Relaxed structures from a DFT study of Sb substituting for Si at the coincidence interface of Si-terminated CoSi2(111) with Ta-terminated WC-type TaN(0001)

They can include metastable forms and reference structures, such as a clean host or a free molecule. Learned potentials proposed many of the starting structures, and made any amorphous part.

A periodic cell (Co35N36SbSi69Ta48), relaxed in r2SCAN with the first 45 atoms held:
189
Lattice="9.3964 3.255 0 -7.5171 6.51 0 -0.1639 0.9145 26.5371" pbc="T T T"
Si 1.687 0.742 0.128
Si -0.131 4.011 0.103
Si 3.576 4.045 0.129
Si 7.318 3.988 0.099
Si -3.946 4.058 0.101
Si -2.024 7.272 0.135
Si 1.707 7.274 0.096
N 1.868 2.199 21.622
N -0.972 2.737 21.575
N 6.531 3.838 21.599
N 3.727 4.382 21.619
N 0.939 4.903 21.608
N -1.88 5.462 21.583
N -4.708 6.033 21.604
N 5.61 6.568 21.572
N -2.832 8.194 21.626
N 2.803 7.103 21.67
N -0.011 7.632 21.677
N 1.852 9.805 21.669
Ta 0.573 3.221 23.025
Ta 5.259 4.99 23.018
Ta -3.072 6.56 23.031
Ta -2.212 3.837 23.082
Ta 8.086 4.396 23.073
Ta 2.438 5.461 23.113
Ta -0.325 5.97 23.085
Ta -5.94 7.055 23.11
Ta 4.397 7.661 23.074
Ta -1.253 8.77 23.114
Ta 3.425 2.756 23.169
Ta 1.547 8.18 23.328
Si 5.187 3.729 25.204
Si 1.699 3.808 25.207
Si 3.328 7.011 25.234
Si -0.369 7.232 25.238
Si -4.138 7.261 25.209
Si 1.672 10.322 25.232
Si -2.219 3.852 25.54
Co -0.35 2.758 25.626
Co -2.204 6.015 25.647
Co 5.301 6.028 25.629
Co -5.937 5.936 25.697
Co 1.456 6.027 25.702
Co -0.284 9.345 25.703
Co 3.421 2.764 26.134
Si -0.173 1.832 1.566
Si -5.805 5.088 1.578
Si -2.035 5.097 1.572
Si 1.705 5.096 1.581
Si 5.465 5.105 1.567
Si -0.158 8.356 1.581
Si 3.595 1.835 1.786
Co -3.917 4.01 2.334
Co -0.168 3.999 2.34
Co 7.345 4.018 2.334
Co 1.715 7.261 2.342
Co 1.678 0.733 2.368
Co 3.593 4.044 2.373
Co -2.005 7.245 2.379
Si -2.046 2.923 3.134
Si 1.705 2.921 3.142
Si 5.484 2.929 3.14
Si -3.92 6.167 3.132
Si -0.139 6.155 3.146
Si 3.599 6.202 3.132
Si 1.687 9.421 3.135
Si -3.916 3.996 4.646
Si 7.354 4.002 4.648
Si -0.162 3.993 4.655
Si 3.6 3.988 4.673
Si -5.801 7.246 4.665
Si -2.025 7.25 4.676
Si 1.719 7.245 4.655
Co -2.045 2.915 5.427
Co 1.718 2.902 5.425
Co 5.49 2.91 5.424
Co -3.907 6.167 5.408
Co -0.151 6.158 5.437
Co 3.604 6.154 5.414
Co 1.709 9.418 5.414
Si 3.602 8.332 6.125
Si -0.168 1.823 6.174
Si 3.609 1.823 6.177
Si -2.033 5.078 6.198
Si 1.726 5.072 6.187
Si 5.485 5.074 6.205
Si -0.155 8.327 6.199
Si -2.066 2.913 7.717
Si 1.714 2.897 7.703
Si 5.516 2.903 7.705
Si -0.156 6.143 7.728
Si 3.619 6.115 7.698
Si -3.87 6.174 7.69
Si 1.721 9.395 7.695
Co 3.66 8.287 8.393
Co -0.21 1.819 8.484
Co 3.645 1.843 8.482
Co 5.485 5.046 8.534
Co -2.036 5.071 8.519
Co 1.735 5.051 8.492
Co -0.151 8.313 8.513
Si -5.793 7.234 9.04
Si 1.743 7.225 9.187
Si -3.877 3.949 9.315
Si 7.349 3.949 9.308
Si -0.143 3.985 9.276
Si 3.599 4.002 9.288
Si -2.017 7.235 9.323
Si 3.558 8.313 10.571
Si -0.203 1.825 10.722
Si 3.578 1.899 10.699
Si 1.751 5.059 10.745
Si -1.956 5.026 10.751
Si 5.495 4.99 10.797
Si -0.122 8.303 10.761
Co -5.861 7.273 11.234
Co 1.854 7.289 11.5
Co -0.135 4.027 11.683
Co -3.714 3.765 11.779
Co 7.257 3.826 11.814
Co 3.54 4.039 11.783
Co -1.93 7.19 11.753
Si 3.684 6.229 12.139
Si 0.072 6.25 12.08
Si 1.725 2.752 12.232
Si 5.295 2.854 12.196
Sb -4.086 6.087 12.229
Si 1.831 9.505 12.221
Si -1.85 2.686 12.264
Ta 5.316 4.934 14.137
Ta 3.431 2.81 14.327
Ta 2.44 5.469 14.299
Ta -5.96 7.127 14.277
Ta 0.528 3.317 14.393
Ta -2.234 3.894 14.413
Ta 8.125 4.35 14.356
Ta 4.378 7.635 14.359
Ta 1.544 8.119 14.357
Ta -1.226 8.69 14.39
Ta -0.396 5.993 14.455
Ta -3.082 6.623 14.542
N 1.858 2.231 15.797
N -0.988 2.752 15.845
N 6.558 3.852 15.784
N 3.737 4.4 15.756
N -4.72 6.024 15.839
N 5.604 6.561 15.802
N 2.798 7.081 15.82
N 1.87 9.795 15.799
N 0.911 4.92 15.863
N -1.917 5.475 15.935
N -0.008 7.632 15.883
N -2.823 8.226 15.887
Ta 5.3 4.931 17.225
Ta 3.424 2.769 17.265
Ta 0.605 3.296 17.276
Ta -2.221 3.836 17.29
Ta 8.123 4.383 17.263
Ta 2.487 5.47 17.26
Ta -0.329 6.013 17.317
Ta -3.16 6.567 17.324
Ta -5.975 7.1 17.259
Ta 4.355 7.64 17.266
Ta 1.551 8.183 17.286
Ta -1.268 8.737 17.291
N 1.863 2.211 18.72
N -0.964 2.748 18.723
N 6.553 3.848 18.712
N 3.736 4.388 18.71
N 0.928 4.926 18.729
N -1.896 5.468 18.744
N -4.731 6.014 18.728
N 5.607 6.552 18.71
N 2.796 7.098 18.735
N -2.839 8.199 18.74
N 1.859 9.805 18.732
N -0.011 7.646 18.752
Ta 3.425 2.759 20.188
Ta 0.611 3.293 20.165
Ta -2.214 3.838 20.165
Ta 8.118 4.374 20.174
Ta 5.298 4.926 20.151
Ta 2.489 5.471 20.186
Ta -0.321 6.011 20.194
Ta -3.151 6.56 20.178
Ta -5.976 7.096 20.186
Ta 4.358 7.646 20.176
Ta 1.548 8.182 20.234
Ta -1.27 8.724 20.195

A periodic cell (Co35N36SbSi69Ta48), relaxed in r2SCAN with the first 45 atoms held:
189
Lattice="9.3964 3.255 0 -7.5171 6.51 0 -0.1639 0.9145 26.5371" pbc="T T T"
Si 1.687 0.742 0.128
Si -0.131 4.011 0.103
Si 3.576 4.045 0.129
Si 7.318 3.988 0.099
Si -3.946 4.058 0.101
Si -2.024 7.272 0.135
Si 1.707 7.274 0.096
N 1.868 2.199 21.622
N -0.972 2.737 21.575
N 6.531 3.838 21.599
N 3.727 4.382 21.619
N 0.939 4.903 21.608
N -1.88 5.462 21.583
N -4.708 6.033 21.604
N 5.61 6.568 21.572
N -2.832 8.194 21.626
N 2.803 7.103 21.67
N -0.011 7.632 21.677
N 1.852 9.805 21.669
Ta 0.573 3.221 23.025
Ta 5.259 4.99 23.018
Ta -3.072 6.56 23.031
Ta -2.212 3.837 23.082
Ta 8.086 4.396 23.073
Ta 2.438 5.461 23.113
Ta -0.325 5.97 23.085
Ta -5.94 7.055 23.11
Ta 4.397 7.661 23.074
Ta -1.253 8.77 23.114
Ta 3.425 2.756 23.169
Ta 1.547 8.18 23.328
Si 5.187 3.729 25.204
Si 1.699 3.808 25.207
Si 3.328 7.011 25.234
Si -0.369 7.232 25.238
Si -4.138 7.261 25.209
Si 1.672 10.322 25.232
Si -2.219 3.852 25.54
Co -0.35 2.758 25.626
Co -2.204 6.015 25.647
Co 5.301 6.028 25.629
Co -5.937 5.936 25.697
Co 1.456 6.027 25.702
Co -0.284 9.345 25.703
Co 3.421 2.764 26.134
Si -0.118 1.862 1.568
Si -5.753 5.121 1.579
Si -1.981 5.125 1.572
Si 1.756 5.13 1.579
Si 5.518 5.136 1.565
Si -0.11 8.385 1.578
Si 3.673 1.88 1.788
Co -3.858 4.049 2.333
Co -0.103 4.034 2.337
Co 7.408 4.051 2.329
Co 1.772 7.3 2.339
Co 1.753 0.776 2.365
Co 3.655 4.087 2.373
Co -1.943 7.275 2.381
Si -1.977 2.965 3.122
Si 1.782 2.966 3.143
Si 5.556 2.969 3.135
Si -3.847 6.209 3.145
Si -0.068 6.195 3.145
Si 3.665 6.247 3.128
Si 1.761 9.464 3.13
Si -3.789 4.075 4.645
Si -0.022 4.069 4.649
Si 7.489 4.078 4.637
Si 1.842 7.325 4.65
Si 1.861 0.816 4.668
Si 3.738 4.076 4.669
Si -1.894 7.319 4.677
Co -1.902 3 5.407
Co 1.872 2.992 5.43
Co 5.629 2.988 5.411
Co -3.767 6.242 5.435
Co -0.012 6.228 5.437
Co 3.73 6.254 5.408
Co 1.858 9.502 5.409
Si -0.016 1.913 6.135
Si 3.762 1.908 6.19
Si -5.649 5.164 6.162
Si -1.882 5.163 6.215
Si 1.878 5.163 6.206
Si 5.624 5.167 6.152
Si -0.005 8.41 6.169
Si -1.849 3.045 7.69
Si 1.985 3.038 7.711
Si 5.71 3.008 7.692
Si 0.05 6.237 7.719
Si -3.67 6.288 7.721
Si 3.788 6.262 7.687
Si 1.949 9.528 7.688
Co 0.076 2.003 8.421
Co 5.658 5.197 8.445
Co 3.875 1.951 8.503
Co -5.541 5.172 8.456
Co 1.946 5.189 8.531
Co 0.078 8.395 8.475
Co -1.813 5.19 8.557
Si 7.593 4.115 9.034
Si -5.57 7.371 9.108
Si 2.006 7.351 9.245
Si -3.676 4.112 9.273
Si 3.822 4.101 9.315
Si 0.07 4.155 9.318
Si -1.794 7.345 9.351
Si 5.785 5.271 10.649
Si 3.823 1.894 10.743
Si 0.161 2.071 10.671
Si -5.49 5.167 10.707
Si 0.255 8.432 10.676
Si -1.795 5.178 10.826
Si 1.966 5.215 10.793
Co 7.759 4.145 11.221
Co -5.585 7.366 11.333
Co 3.726 4.094 11.749
Co 2.138 7.416 11.669
Co -3.566 4.001 11.769
Co -1.847 7.213 11.838
Co 0.124 4.278 11.874
Si 3.937 6.225 12.137
Si -1.623 2.822 12.222
Si 1.899 2.898 12.238
Sb 5.855 3.125 12.203
Si -3.913 6.207 12.194
Si 0.269 6.518 12.197
Si 1.981 9.643 12.224
Ta 2.388 5.45 14.199
Ta 8.05 4.321 14.288
Ta 5.219 4.943 14.3
Ta -5.963 7.127 14.289
Ta 4.333 7.678 14.292
Ta 1.508 8.128 14.334
Ta 3.409 2.767 14.369
Ta 0.496 3.275 14.382
Ta -2.281 3.864 14.396
Ta -0.444 5.96 14.461
Ta -3.139 6.573 14.492
Ta -1.293 8.619 14.54
N 1.831 2.214 15.809
N -1.026 2.726 15.821
N 6.511 3.831 15.828
N 3.694 4.381 15.783
N 0.881 4.893 15.829
N -4.759 6.01 15.835
N 5.557 6.558 15.811
N 2.762 7.069 15.775
N 1.83 9.787 15.779
N -1.95 5.449 15.926
N -0.03 7.598 15.902
N -2.878 8.182 15.926
Ta 5.269 4.921 17.25
Ta 2.458 5.458 17.242
Ta 3.391 2.752 17.283
Ta 0.578 3.28 17.268
Ta -2.249 3.82 17.284
Ta 8.094 4.367 17.255
Ta -0.353 5.991 17.314
Ta -3.189 6.545 17.32
Ta -6.006 7.085 17.257
Ta 4.325 7.628 17.254
Ta 1.526 8.167 17.278
Ta -1.296 8.716 17.327
N 1.84 2.2 18.724
N -0.983 2.737 18.717
N 6.538 3.84 18.723
N 3.712 4.381 18.716
N 0.912 4.914 18.723
N -1.915 5.455 18.741
N -4.751 6.002 18.725
N 5.586 6.547 18.713
N 2.777 7.088 18.727
N 1.839 9.794 18.728
N -0.025 7.631 18.758
N -2.863 8.183 18.751
Ta 3.413 2.754 20.193
Ta 0.6 3.288 20.163
Ta -2.224 3.833 20.163
Ta 8.109 4.369 20.174
Ta 5.287 4.921 20.156
Ta 2.478 5.467 20.182
Ta -0.33 6.004 20.193
Ta -3.162 6.552 20.178
Ta -5.986 7.09 20.186
Ta 4.347 7.641 20.174
Ta 1.539 8.176 20.232
Ta -1.279 8.718 20.202

A slab (Co35N36SbSi69Ta48), relaxed in r2SCAN with the first 45 atoms held:
189
Lattice="9.3964 3.255 0 -7.5171 6.51 0 0 0 37.41" pbc="T T F"
N -0.974 2.744 13.722
N -3.788 3.32 13.722
N 6.529 3.841 13.749
N 0.934 4.908 13.749
N -1.882 5.469 13.722
N -4.71 6.039 13.749
N -0.03 0.044 13.817
N 4.682 1.687 13.768
N 1.865 2.205 13.768
N 3.722 4.386 13.768
N 2.799 7.108 13.817
N -0.016 7.635 13.817
Ta -1.312 1.146 15.223
Ta 0.571 3.227 15.17
Ta -2.215 3.844 15.227
Ta -5.002 4.412 15.223
Ta 5.255 4.995 15.17
Ta -0.329 5.974 15.223
Ta -3.073 6.565 15.17
Ta 1.574 0.55 15.258
Ta 6.261 2.263 15.258
Ta 3.423 2.759 15.314
Ta 2.434 5.465 15.258
Ta 1.544 8.184 15.473
Si -0.207 0.553 17.38
Si 5.188 3.728 17.352
Si 1.702 3.803 17.352
Si 3.328 7.006 17.38
Si -0.368 7.228 17.38
Si -4.138 7.257 17.352
Si -2.215 3.844 17.686
Co -0.345 2.753 17.779
Co 7.234 2.831 17.846
Co -5.937 5.933 17.846
Co -2.204 6.009 17.779
Co 1.456 6.023 17.846
Co 5.302 6.026 17.779
Co 3.423 2.759 18.279
Si 1.526 1.652 18.813
Si -0.294 4.922 18.784
Si 7.155 4.897 18.784
Si -4.108 4.968 18.784
Si 3.413 4.956 18.813
Si -2.187 8.18 18.813
Si 1.544 8.184 18.778
Ta 1.543 0.589 6.506
Ta -1.275 1.131 6.504
Ta 6.243 2.217 6.506
Ta 3.423 2.76 6.504
Ta 0.605 3.302 6.502
Ta -2.215 3.845 6.499
Ta -5.035 4.388 6.504
Ta 5.302 4.929 6.502
Ta 2.483 5.473 6.506
Ta -0.335 6.016 6.504
Ta -3.155 6.558 6.502
Ta 1.544 8.185 6.511
N -0.022 0.045 7.984
N 4.677 1.676 7.979
N 1.858 2.216 7.979
N -0.962 2.758 7.976
N -3.782 3.303 7.976
N 6.555 3.844 7.979
N 3.735 4.387 7.979
N 0.918 4.93 7.979
N -1.9 5.473 7.976
N -4.721 6.015 7.979
N 2.795 7.101 7.984
N -0.02 7.643 7.984
Ta 1.543 0.589 9.412
Ta -1.275 1.13 9.409
Ta 6.243 2.216 9.412
Ta 3.423 2.759 9.409
Ta 0.605 3.301 9.405
Ta -2.215 3.844 9.4
Ta -5.036 4.388 9.409
Ta 5.301 4.929 9.405
Ta 2.483 5.473 9.412
Ta -0.334 6.016 9.409
Ta -3.154 6.558 9.405
Ta 1.544 8.184 9.424
N -0.024 0.041 10.88
N 4.678 1.679 10.866
N 1.86 2.214 10.866
N -0.964 2.755 10.857
N -3.784 3.306 10.857
N 6.554 3.842 10.862
N 3.732 4.386 10.866
N 0.92 4.93 10.862
N -1.897 5.473 10.857
N -4.722 6.017 10.862
N 2.793 7.104 10.88
N -0.017 7.643 10.88
Ta 1.541 0.589 12.331
Ta -1.28 1.123 12.32
Ta 6.244 2.214 12.331
Ta 3.423 2.759 12.331
Ta 0.607 3.297 12.304
Ta -2.215 3.844 12.299
Ta -5.039 4.396 12.32
Ta 5.297 4.929 12.304
Ta 2.485 5.475 12.331
Ta -0.325 6.014 12.32
Ta -3.152 6.562 12.304
Ta 1.544 8.184 12.376
Si -0.34 2.747 20.26
Si 7.19 2.759 20.268
Si -5.973 6.004 20.268
Si -2.203 6.012 20.26
Si 1.539 6.015 20.269
Si 5.297 6.02 20.261
Si 3.424 2.756 20.471
Co -4.087 4.93 21.03
Co -0.334 4.919 21.031
Co 7.176 4.928 21.03
Co 1.544 8.181 21.038
Co 1.509 1.65 21.071
Co 3.423 4.966 21.072
Co -2.178 8.161 21.071
Si -0.362 0.573 21.846
Si -2.214 3.839 21.828
Si 1.537 3.842 21.846
Si 5.309 3.845 21.845
Si -4.092 7.087 21.845
Si -0.311 7.077 21.846
Si 3.428 7.124 21.846
Si 1.543 1.665 23.38
Si -4.089 4.924 23.354
Si -0.333 4.92 23.355
Si 3.425 4.928 23.381
Si 7.181 4.925 23.355
Si -2.207 8.176 23.38
Si 1.546 8.178 23.363
Co -0.341 0.582 24.136
Co -2.213 3.836 24.117
Co 1.543 3.835 24.135
Co 5.306 3.839 24.135
Co -4.089 7.089 24.134
Co -0.329 7.085 24.137
Co 3.429 7.099 24.137
Si 7.181 2.747 24.892
Si -0.34 2.752 24.892
Si 3.425 2.75 24.894
Si -5.974 6.01 24.892
Si -2.211 6 24.892
Si 1.55 6.005 24.892
Si 5.308 6.009 24.892
Si -0.338 0.579 26.444
Si -2.211 3.832 26.419
Si 1.544 3.83 26.439
Si 5.306 3.834 26.439
Si -4.088 7.085 26.438
Si -0.33 7.08 26.443
Si 3.432 7.092 26.443
Co -0.34 2.75 27.198
Co 3.427 2.746 27.194
Co 7.181 2.741 27.192
Co -5.971 6.007 27.191
Co -2.211 5.992 27.198
Co 1.554 5.999 27.191
Co 5.313 6.005 27.198
Si 1.546 1.663 27.976
Si -4.094 4.918 27.985
Si -0.325 4.915 27.986
Si 3.432 4.914 27.977
Si 7.185 4.908 27.987
Si -2.211 8.166 27.976
Si 1.549 8.169 27.974
Si -0.333 2.745 29.491
Si 3.427 2.745 29.49
Si 7.184 2.747 29.491
Si -5.966 6 29.49
Si -2.21 6.001 29.491
Si 1.546 5.997 29.491
Si 5.306 6 29.491
Co 1.537 1.663 30.267
Co -4.106 4.925 30.279
Co -0.312 4.922 30.28
Co 3.437 4.92 30.267
Co 7.185 4.891 30.281
Co -2.209 8.157 30.266
Co 1.549 8.168 30.261
Si -0.319 0.557 30.899
Si 1.574 3.824 30.897
Si 5.289 3.808 30.898
Si -4.098 7.108 30.897
Si -0.324 7.102 30.899
Si 3.408 7.08 30.898
Sb -2.21 3.827 31.484

A slab (Co35N36SbSi69Ta48), relaxed in r2SCAN with the first 45 atoms held:
189
Lattice="9.3964 3.255 0 -7.5171 6.51 0 0 0 37.41" pbc="T T F"
N -0.974 2.744 13.722
N -3.788 3.32 13.722
N 6.529 3.841 13.749
N 0.934 4.908 13.749
N -1.882 5.469 13.722
N -4.71 6.039 13.749
N -0.03 0.044 13.817
N 4.682 1.687 13.768
N 1.865 2.205 13.768
N 3.722 4.386 13.768
N 2.799 7.108 13.817
N -0.016 7.635 13.817
Ta -1.312 1.146 15.223
Ta 0.571 3.227 15.17
Ta -2.215 3.844 15.227
Ta -5.002 4.412 15.223
Ta 5.255 4.995 15.17
Ta -0.329 5.974 15.223
Ta -3.073 6.565 15.17
Ta 1.574 0.55 15.258
Ta 6.261 2.263 15.258
Ta 3.423 2.759 15.314
Ta 2.434 5.465 15.258
Ta 1.544 8.184 15.473
Si -0.207 0.553 17.38
Si 5.188 3.728 17.352
Si 1.702 3.803 17.352
Si 3.328 7.006 17.38
Si -0.368 7.228 17.38
Si -4.138 7.257 17.352
Si -2.215 3.844 17.686
Co -0.345 2.753 17.779
Co 7.234 2.831 17.846
Co -5.937 5.933 17.846
Co -2.204 6.009 17.779
Co 1.456 6.023 17.846
Co 5.302 6.026 17.779
Co 3.423 2.759 18.279
Si 1.526 1.652 18.813
Si -0.294 4.922 18.784
Si 7.155 4.897 18.784
Si -4.108 4.968 18.784
Si 3.413 4.956 18.813
Si -2.187 8.18 18.813
Si 1.544 8.184 18.778
Ta 1.543 0.589 6.505
Ta -1.275 1.131 6.503
Ta 6.243 2.217 6.505
Ta 3.423 2.76 6.502
Ta 0.605 3.303 6.501
Ta -2.215 3.845 6.498
Ta -5.035 4.388 6.503
Ta 5.302 4.929 6.501
Ta 2.483 5.473 6.504
Ta -0.335 6.016 6.503
Ta -3.155 6.558 6.501
Ta 1.544 8.185 6.509
N -0.022 0.045 7.983
N 4.677 1.676 7.978
N 1.858 2.216 7.978
N -0.962 2.758 7.975
N -3.782 3.303 7.975
N 6.555 3.844 7.978
N 3.735 4.387 7.978
N 0.918 4.93 7.978
N -1.9 5.473 7.975
N -4.721 6.016 7.978
N 2.795 7.101 7.983
N -0.02 7.643 7.983
Ta 1.543 0.589 9.411
Ta -1.275 1.13 9.408
Ta 6.243 2.216 9.411
Ta 3.423 2.759 9.408
Ta 0.605 3.301 9.403
Ta -2.215 3.844 9.399
Ta -5.036 4.388 9.408
Ta 5.301 4.929 9.403
Ta 2.483 5.473 9.411
Ta -0.334 6.016 9.408
Ta -3.154 6.558 9.403
Ta 1.544 8.184 9.422
N -0.024 0.041 10.879
N 4.678 1.679 10.865
N 1.86 2.214 10.865
N -0.964 2.755 10.857
N -3.784 3.306 10.857
N 6.554 3.842 10.862
N 3.732 4.386 10.865
N 0.92 4.93 10.861
N -1.896 5.473 10.857
N -4.722 6.017 10.862
N 2.793 7.104 10.879
N -0.017 7.643 10.879
Ta 1.541 0.589 12.331
Ta -1.28 1.123 12.32
Ta 6.244 2.214 12.331
Ta 3.423 2.759 12.33
Ta 0.607 3.297 12.304
Ta -2.215 3.844 12.299
Ta -5.039 4.396 12.32
Ta 5.297 4.929 12.304
Ta 2.485 5.475 12.331
Ta -0.325 6.014 12.32
Ta -3.152 6.562 12.304
Ta 1.544 8.184 12.375
Si -0.34 2.748 20.259
Si 7.19 2.763 20.268
Si -5.972 6.006 20.268
Si -2.203 6.014 20.259
Si 1.539 6.017 20.269
Si 5.296 6.022 20.26
Si 3.424 2.76 20.471
Co -4.085 4.932 21.031
Co -0.336 4.92 21.031
Co 7.175 4.933 21.03
Co 1.545 8.184 21.036
Co 1.508 1.653 21.069
Co 3.423 4.97 21.071
Co -2.179 8.164 21.069
Si -0.363 0.577 21.845
Si -2.214 3.842 21.828
Si 1.537 3.846 21.845
Si 5.308 3.848 21.845
Si -4.093 7.091 21.839
Si -0.31 7.08 21.839
Si 3.428 7.128 21.844
Si 1.539 1.673 23.379
Si -4.09 4.93 23.355
Si -0.332 4.925 23.355
Si 3.426 4.934 23.381
Si 7.18 4.926 23.355
Si -2.208 8.181 23.379
Si 1.55 8.184 23.36
Co -0.342 0.586 24.134
Co -2.213 3.837 24.119
Co 1.545 3.843 24.134
Co 5.304 3.84 24.134
Co -4.096 7.099 24.126
Co -0.324 7.093 24.126
Co 3.43 7.106 24.135
Si -0.338 2.755 24.89
Si 3.423 2.756 24.9
Si 7.182 2.752 24.895
Si -5.975 6.017 24.896
Si -2.213 6.009 24.866
Si 1.55 6.012 24.895
Si 5.305 6.012 24.891
Si -0.334 0.583 26.442
Si -2.212 3.833 26.429
Si 1.554 3.836 26.434
Si 5.306 3.844 26.434
Si -4.096 7.099 26.429
Si -0.324 7.093 26.432
Si 3.423 7.094 26.436
Co -2.211 6.008 27.135
Co 7.189 2.748 27.198
Co -0.335 2.751 27.195
Co 3.421 2.755 27.205
Co -5.972 6.015 27.199
Co 1.556 6.013 27.201
Co 5.308 6.002 27.198
Si 1.547 1.668 27.995
Si -4.155 4.885 27.966
Si -0.263 4.885 27.965
Si 3.429 4.92 28
Si 7.187 4.918 27.989
Si 1.549 8.178 27.994
Si -2.211 8.252 27.971
Si 7.188 2.748 29.511
Si -0.334 2.752 29.51
Si 3.427 2.752 29.516
Si -5.967 6.013 29.511
Si 1.549 6.009 29.515
Si 5.308 6.007 29.514
Sb -2.21 6.008 29.559
Co 1.537 1.668 30.284
Co 3.429 4.922 30.288
Co 7.19 4.91 30.276
Co 1.557 8.184 30.282
Co -4.164 4.881 30.364
Co -0.257 4.875 30.362
Co -2.206 8.261 30.372
Si -0.331 0.58 30.938
Si 1.593 3.816 30.975
Si 5.304 3.884 30.976
Si 3.39 7.064 30.976
Si -2.215 3.732 31.08
Si -4.176 7.147 31.088
Si -0.238 7.136 31.086
